DFT results

first intermediate in the aqueous cleavage of the Si-O bond of Si(OH)3-OGe(OH)3 (a cluster model of SiGe's oxide) by HF2⁻ with NH4⁺, 3 further explicit waters, etchant at 1 mol/L, its parts already together, associative path; at this point: adduct / B3LYP-D4/C-PCM / Si–O distance to the leaving group: 1.786 Å / silicon–fluorine distance in the new bond: 1.736 Å / angle of the new bond relative to the bond to the leaving group: 179 degrees
aqueous-phase TS2 for Si-O bond dissociation of the organosilicate low-k dielectric cluster Si(OSiH3)(CH3)2-OSiH3 by H2F3⁻, 3 further explicit waters, etchant at 1 mol/L, associative path; at this point: Si-O breaks / B3LYP-D4/C-PCM / Si–O distance to the leaving group: 2.296 Å / magnitude of the imaginary frequency ν‡: 76 1/cm
INT2 for Si–O bond cleavage in SiF3-OSi(OH)3 (SiO2 cluster model) by aqueous OH⁻, 1 further explicit water, etchant at 1 mol/L, associative path; at this point: adduct / B3LYP-D4/C-PCM / Si–O distance to the leaving group: 1.711 Å
transition state 2 of the aqueous-phase Si(OH)2F-OSi(OH)3 + H3PO4 reaction (Si–O scission, cluster model of SiO2), 6 further explicit waters, etchant at 1 mol/L, associative path; at this point: H transfer / B3LYP-D4/C-PCM / Si–O distance to the leaving group: 1.853 Å / magnitude of the imaginary frequency ν‡: 373 1/cm
fifth transition state in the aqueous cleavage of the Si-O bond of SiF3-OSiH3 (a cluster model of SiO2) by F⁻, 4 further explicit waters, etchant at 1 mol/L, associative path; at this point: Si-O breaks / B3LYP-D4/C-PCM / Si–O distance to the leaving group: 2.759 Å / magnitude of the imaginary frequency ν‡: 68 1/cm
fourth transition state in the aqueous cleavage of the Si-O bond of Si(NH2)3-OSiH3 (a cluster model of silicon oxynitride) by HO2⁻ (keeping its O-O bond), 3 further explicit waters, etchant at 1 mol/L, associative path; at this point: Si-O breaks / B3LYP-D4/C-PCM / Si–O distance to the leaving group: 2.493 Å / magnitude of the imaginary frequency ν‡: 106 1/cm
second transition state in the aqueous cleavage of the Si-O bond of Si(OH)3-OB(OH)3⁻ (a cluster model of borosilicate glass) by HF with H3PO4, 3 further explicit waters, etchant at 1 mol/L, its parts already together, associative path; at this point: H transfer / B3LYP-D4/C-PCM / Si–O distance to the leaving group: 1.753 Å / magnitude of the imaginary frequency ν‡: 266 1/cm
first transition state in the aqueous cleavage of the Si-O bond of Si(CH2Cl)(CH3)2-OSiH3 (a cluster model of a silylated oxide or low-k film) by HF2⁻, 3 further explicit waters, etchant at 1 mol/L, associative path; at this point: Si-F forms and 2 H transfers / B3LYP-D4/C-PCM / Si–O distance to the leaving group: 1.739 Å / magnitude of the imaginary frequency ν‡: 93 1/cm / Si-F distance (forming bond): 2.270 Å / angle of the bond being formed to the leaving-group bond: 174 degrees
Si(OH)3–OSi(CH3)3 molecule in water, before any attack on the bond shown by the dash / B3LYP-D4/C-PCM / Si–O distance to the leaving group: 1.610 Å
the first transition state in the aqueous cleavage of the Si-O bond of Si(OH)3-OH by H3PO4, 1 further explicit water, etchant at 1 mol/L, associative path; at this point: Si-O forms and H transfer / B3LYP-D4/C-PCM / Si–O distance to the leaving group: 1.685 Å / magnitude of the imaginary frequency ν‡: 617 1/cm / Si-O distance (forming bond): 1.935 Å / angle of the bond being formed to the leaving-group bond: 85 degrees
reaction intermediate for cleavage of the Si–O bond in Si(OH)3-OSiH3 (SiO2 cluster model) by H3PO4 in aqueous solution, 4 further explicit waters, etchant at 1 mol/L, associative path; at this point: adduct / B3LYP-D4/C-PCM / Si–O distance to the leaving group: 1.732 Å
first intermediate (INT1) of the SiF3-OSi(OH)3 + HF2⁻ reaction in water (Si–O bond cleavage, cluster model of SiO2), 6 further explicit waters, etchant at 1 mol/L, associative path; at this point: adduct / B3LYP-D4/C-PCM / Si–O distance to the leaving group: 1.636 Å
complex between the products SiCl(OCH3)2(CH2CH2CH3) and Si(OCH3)(OSiH3)3 of the gas-phase reaction of Si(OCH3)3(CH2CH2CH3) with SiCl(OSiH3)3, singlet; second reactant: a molecular model of a chloride; surface modeled: silica / ωB97X-D3(BJ) / length of the Si–O bond that is cleaved in the reaction: 3.54 Å / MBO(Si–O) for the bond broken during the reaction: 0.00 / length of the Si–Cl bond that is cleaved in the reaction: 4.14 Å / MBO(Si–Cl) for the bond broken during the reaction: 0.00 / Si-Cl bond distance (bond that forms during the reaction): 2.08 Å / Mayer bond order for the silicon–chlorine bond established in the course of the reaction: 1.06
first intermediate in the aqueous cleavage of the Si-O bond of Si(NH2)2(OH)-OSiH3 (a cluster model of silicon oxynitride) by H2F3⁻, 3 further explicit waters, etchant at 1 mol/L, associative path; at this point: adduct / B3LYP-D4/C-PCM / Si–O distance to the leaving group: 1.670 Å / silicon–fluorine distance in the new bond: 1.725 Å / angle of the new bond relative to the bond to the leaving group: 93 degrees
first transition state in the aqueous cleavage of the Si-O bond of SiF-O at a corner of the cube Si8O12, whose other corners bear H (a cluster model of SiO2) by HF, 3 further explicit waters, etchant at 1 mol/L, associative path; at this point: Si-F forms and 2 H transfers / B3LYP-D4/C-PCM / Si–O distance to the leaving group: 1.626 Å / magnitude of the imaginary frequency ν‡: 185 1/cm / Si-F distance (forming bond): 2.174 Å / angle of the bond being formed to the leaving-group bond: 81 degrees